Simulation summary

formula; space group; system; method; remark; result
HfZr₂S₃Te₃; P1, No. 1; 2D form, 1 layer; rVV10; -; E_f -1.15 eV atom⁻¹
Pb₂Sn₄S₃Se₃; P-3m1, No. 164; (10-10) surface, 3.6 Å film; DFT (r2SCAN); -; EA 3.93 eV
HgZnSe2; Pmn21; -; WC; doubtful: it includes the strain energy of another functional's geometry; E_f -0.43 eV atom⁻¹
LiLa₂NbO₆; P2₁/c, No. 14; -; DFT (r2SCAN); -; electron band mass 2.13 m_e
Sc₈RuCu₂; C2/m, No. 12; (1 1 0) surface, 8.9 Å film; DFT (PBEsol); -; surface energy γ 1.57 J/m^2
LuAgSn; P31m, No. 157; Bi atom occupying a Sn lattice site (next to 3 Ag and 6 Lu), 1 in 9; DFT (PBEsol); -; DOS near EF (about ±0.4 eV) 0.266 states/eV per atom
KS; P-62m, No. 189; -; DFT (r2SCAN); -; cell volume per atom 30.5 Å³ per atom
Mg₃BN₃; P4/mmm, No. 123; Cd atom occupying a B lattice site, 1 in 4; PET-OMat-S (machine-learned potential); -; substitutional energy 4.60 eV